DFT results

Within r2SCAN+rVV10, orthorhombic BiVO4 is found to have a bulk modulus of 100 GPa. In experiments on BiVO4 (C2/c), the bulk modulus is 150 GPa. Within r2SCAN+U, LiMnFeO4 (space group Imma) is found to have a maximum local magnetic moment of 3.98 Bohr magnetons, a volume magnetization μ0M of 0.33 T and an energy of the lowest non-ferromagnetic order relative to the ferromagnetic state of -34 meV per magnetic atom.